Calculations on the (101) face of Ti3Nb2Ru5 (P4/mmm) (9.0 Å thick film) with HSE06 yield a work function of 3.9 eV.
Calculations on Zr6Al2InN3 (Cmcm) with r2SCAN yield a mean Al–neighbor distance (12 nearest neighbors) of 3.142 Å.
With r2SCAN, we obtain for a neutral potassium interstitial in RbKAuP (Amm2) (cell size N_atoms = 32) a maximum displacement of a host atom from its unrelaxed position of 1.444 Å.
Calculations on the (100) face of Pt4ZnAl3 (I4/mmm) (8.0 Å thick film) with r2SCAN (remark: doubtful) yield a N(E) within ~0.2 eV of E_F of 0.252 states/eV per atom.
With PBEsol, we obtain for the (110) face of ScZrPtPd (F-43m) (7.0 Å thick film) a N(E) within ~0.2 eV of E_F of 0.680 states/eV per atom.
Calculations on V5Se4 (I4/m) with HSE06 yield a calculated band-gap energy of 0.0 eV.
Calculations on the (110) face of RbKMnF6 (F-43m) (8.8 Å thick film) with r2SCAN yield an E_vac − E_CBM of 4.6 eV.
Calculations on PbCd3Se2Te2 (Amm2) with PBEsol yield a lowest zone-center optical phonon frequency (negative if imaginary) of 22.03 cm^-1.